HSE06 predicts that Zn4Cd3Se7 (No. 160) (biaxially strained by +2% in the (0001) plane, cell otherwise fixed) has a calculated smallest direct gap of 1.656 eV, an energy relative to the unstrained cell of 7.807 meV/atom and a mean in-plane stress, positive in tension of 2.341 GPa.